Simulation summary

Calculations on Ir on Si's site in alpha-quartz SiO2 (P3221) (charge 0, spin 3/2, about C1 symmetry) with DD-PBE0 on HSE06 geometries yield a total iridium spin population of 2.01 electrons, a total oxygen spin population of 0.96 electrons and a total silicon spin population of 0.03 electrons. With r2SCAN on HSE06 geometries, we obtain for a substitutional iridium atom in Si-I (charge 0, spin 1/2, about C3v symmetry) a total iridium spin population of 0.22 electrons and a total silicon spin population of 0.78 electrons.